crystal & space group & system & observed & functional & calculated band gap [eV] \\
\hline
AgIn$_{2}$LiSe$_{4}$ & No. 82 & - & - & AM05 & 1.0 \\
SO2 & Aea2 & +1% uniaxial strain along [010] & - & GW (G₀W₀@r²SCAN) & 7.1 \\
Cd$_{5}$Mg$_{2}$O$_{7}$ & No. 44 & - & - & HSE06 & 1.7 \\
BaSr$_{5}$ & No. 123 & on the lattice of Sr5Ca & - & PBEsol+D3(BJ) & 0.0 \\
BaCaZn2Sn2 & Imm2 & - & - & PBEsol & 0.0 \\
AsCaP & No. 33 & - & - & r²SCAN & 1.3 \\
KHS & Pmm2 & - & - & r²SCAN+D3(BJ) & 3.2 \\
AuCl$_{3}$ & No. 14 & +2.25% biaxial strain in the (001) plane, other dimensions held & - & evGW0@r²SCAN & 3.7 \\
S$_{2}$Sn & No. 227 & - & S2Sn (hexagonal, P-3m1): band gap = 2.3 eV & MN15-L & 1.9 \\
ORbSi & No. 139 & - & - & LDA & 0.0 \\
MnCo7 & Im-3m & - & - & HSE06 & 0.0 \\
AgGaS$_{2}$ & No. 115 & - & AgGaS2 (chalcopyrite, I-42d): band gap = 2.64 eV (298 K, direct) & HSE06 & 1.8 \\